According to r2SCAN meta-GGA, tetragonal SrSiN2 (space group I-42d, No. 122) has a magnetic moment of 0.00 μB/atom.

At the r2SCAN meta-GGA level, orthorhombic Ti5B6 (space group Cmmm, No. 65) shows a formation energy of -0.95 eV/atom.